First-principles data

1. Fe2Al2Ge(20-1) surface [C2/m]: DFT (r2SCAN) E_surf 1.44 J m-2
2. Ca6Au5(123) surface [Immm]: DFT (r2SCAN) E_surf 0.68 J m-2